- Zr(NMe2)4 adsorbed on Si(111), with one Cl on each top Si atom, molecular adsorption, coverage 0.87 nm⁻²: HSE06-D3//r²SCAN+rVV10 (remark: not checked against measurements; the gap nearly closes, so it's sensitive to the cell and method) adsorbate binding energy Eb (more negative = stronger binding) -0.68 eV
- bare (0001) surface of α-Al2O3, surface Al atom (bonded to 3 O, and to N of the adsorbate; 0.4 Å above the adsorbate-free surface's top heavy atom) beside intact adsorbed SiH2(NMe2)2, adsorption density 0.73 nm⁻²: HSE06 ΔSCF on r²SCAN+rVV10 geometries (remark: its lab check passed, but had no case like this; partly dissociated, with a bond stretched by over 18%; a bond of the surface opens) EB(Al 2p3/2) − EB(substrate Al 2p3/2) -0.26 eV
- SiH2(NEt2)2 adsorbed on bare Cu2O(111), coverage 0.81 per nm², intact: RPBE-D3//r²SCAN+rVV10 (remark: not checked against measurements; at best metastable, as a reacted form is lower in r2SCAN+rVV10) adsorbate binding energy Eb (more negative = stronger binding) -2.09 eV
- Ge(110), H-capped at every top Ge atom, with Br in place of 6.6 H per nm², 1.36 nm² slab cell: r²SCAN+rVV10 (remark: from a provisional projection) mean ICOHP of the intact Ge–Ge back bonds before modification, for surface Ge bonded to 1 Br of the added atoms -5.32 eV, final-state average ICOHP of the unbroken back bonds to Ge of surface Ge atoms having 1 added Br neighbours -5.30 eV
- gas-phase ligand exchange NiCp(NO) + AlH3 → NiH(NO) + AlH2Cp: ωB97M-V//ωB97X-D3(BJ) (remark: not checked against measurements; spin-contaminated) enthalpy of the singlet transition state for step 1 of 2 relative to the separated reactants at 298 K -16.4 kJ mol⁻¹
- α-quartz SiO2(0001) with 9.7 F per nm², etch step (*O)2SiF2 + HF(g) + H2O(g) → (*O)SiF3 + *OH + H2O(g) (HF breaking the Si-O back bond, with H2O as the proton's relay), 1.44 nm² cell: HSE06-D3(BJ)//r²SCAN+rVV10 with a CCSD(T) cluster correction (remark: r2SCAN+rVV10 missed its lab check on barriers; a barrierless path may exist; a better way to the gas may need less; a state may be no true minimum; the saddle may be that of another motion) overall barrier height (greatest energy of any state above any preceding one, desorption steps included) 0.94 eV
- Si0.75Ge0.25(001)-2×1:H (termination intact outside the reaction site), gain peak (mostly the symmetric Si-H stretch of SiH3 bonded to Si) in the infrared difference spectrum (after less before, reacting groups only, field normal to the surface, 20 cm-1 line width) of the step Si2H6(g) → SiH3* + SiH3* (at the two atoms of one dimer (bare Si and bare Si)), 2.4 nm² per periodic cell: r²SCAN+rVV10 (remark: not checked against measurements; the product may have lower forms) per-cell gain in infrared absorption intensity, given as that of one equally tall line 40 km/mol
- Ni3Si (Pm-3m, cubic), vacancy-mediated K diffusion, on the Ni sublattice, in a pair with one Ni vacancy: r2SCAN meta-GGA (remark: in the lowest pair an atom of Si has filled the Ni vacancy and left its own site empty) net atomic charge of K from Bader analysis, lowest-energy state 0.53 e, local magnetic moment on K in the most stable configuration 0 μ_B, relaxation volume in the lowest-energy state 10.5 Å3, minimum K-Ni distance in the ground state 2.43 Å, minimum K-Si distance in the ground state 2.97 Å
- Ir (Fm-3m, cubic), random substitution of iridium by tungsten, 12.0 defects per 100 lattice sites: GGA-PBEsol RMS atomic displacement from lattice sites 0.04 Å, maximum principal strain of any cell against the equal-volume ideal crystal, uncertainty up to 2 percentage points 0.1 %
- reduced-density amorphous InGaZnO4 (ρ = 5.24 g cm⁻³), Zn atom (neighbours O at 1.93 and 1.96 Å; H at 1.62 Å; nearest metal Ga at 2.65 Å; 1.59 Å from the defect) at an O vacancy with one H 2.4 Å away (charge -1; as H on metal; the missing O was bonded to 1 Ga and 2 Zn; the metals nearest to the vacant site are Zn at 1.5 Å, Ga at 1.6 Å, Zn at 1.6 Å, Zn at 3.5 Å and Ga at 3.6 Å): r2SCAN meta-GGA (remark: not checked against measurements; a learned potential made the glass; metals trap two of the electrons, and in HSE06 such forms are almost never as stable as charge +1; without the cell's charged background, about 0.2 eV higher per unit of positive charge; with the core hole its sign may differ) Zn 1s BE shift (initial state only) vs. mean Zn BE of the defect-free film 0.48 eV, initial-state contribution to the Zn 1s binding energy shift, referenced to the same atom with no defect present 0.56 eV
- clean (0001) surface of ruthenium, band of the C-C stretch of CH3 bonded to C (the lower in wavenumber of 2 such; one mode per cell) at the reacting site after the step AlMe2(OiPr) → AlMe(OiPr)* + Me*, 1.0 nm² per periodic cell: r²SCAN+rVV10 (remark: not checked against measurements; the product may have lower forms) IR band intensity per simulation cell (electric field along the surface normal) 4.4 km/mol
- β-Ga2O3 (C2/m, monoclinic), vanadium substituting for Ga, at the Ga site with 6 O neighbors (average distance 2.00 Å), spin moment 0 μB in the +2 charge state and 1 μB in the +1 charge state, with the +2 charge state in a metastable structure: HISS (remark: the host also self-traps holes; such values missed their lab check) vertical photoionisation energy for hole release from charge state +2 2.56 eV
- amorphous In-Ga oxide (In:Ga = 3:1), O atom (bonded to 1 In and 2 Ga at 1.84 to 2.12 Å), defect-free, quenched sample 6: HSE06 on r²SCAN geometries (remark: such values missed their lab check; a learned potential made the glass) oxygen-17 quadrupolar coupling C_Q 4.67 MHz
- β-Si3N4 (P63/m, hexagonal), point defect Rh_{Si}, charge state +1: r2SCAN meta-GGA nearest-neighbor Rh–N distance 1.82 Å, bond-stretching force constant k between Rh and its nearest N neighbor 23.8 eV/Å², distance from Rh to each of its 2nd to 3rd closest N neighbors 1.92 Å, bond-stretching force constant between rhodium and each of its 2nd to 3rd closest nitrogen atoms 15.3 eV/Å², 4th shortest Rh–N interatomic distance 1.95 Å, Rh–N stretching force constant for the 4th nearest N atom 12.0 eV/Å²
- zinc-blende GaAs (F-43m, cubic), Pt_{i} migration, path: the lowest for long-range travel, charge 0: GGA-PBEsol (remark: the same calculation in r2SCAN missed its lab check) volume of migration, defined as +∂Em/∂p -1.8 Å3, minimum ∂Em/∂ε_biax over orientations, (001) plane, tensile strain positive 4 meV/%, strain derivative of the migration barrier for biaxial strain in the (001) plane (tensile positive), maximum over orientations 19 meV/%, minimum strain derivative of the migration barrier over orientations, uniaxial stress along [110] (tensile strain positive) -9 meV/%, largest (most positive) strain coefficient of the migration energy among orientations, under uniaxial tension along [110] 27 meV/%
- one substitutional zinc atom on the molybdenum sublattice 0.1 Å beneath the Mo/Si-terminated (110) facet of tetragonal-phase MoSi2: BEEF-vdW on rescaled rev-vdW-DF2 geometries (remark: the same calculation in rev-vdW-DF2 missed its lab check on pure metals) E_f(Zn_Mo) with respect to solid Zn and Mo 0.97 eV, segregation energy relative to the equivalent site 4.6 Å below the surface (negative if this site is favored) -2.83 eV